First-principles data

Within r2SCAN with semicore states, a Zn atom (bonded to 4 O at 1.90 to 2.01 Å) (the lower in coupling of 2 such) in amorphous InGaZnO4 (cooled at 270 K/ps) (defect-free, quenched sample 5) (remark: such values missed their lab check; a learned potential made the glass) is found to have a C_Q(⁶⁷Zn) of -17.5 MHz.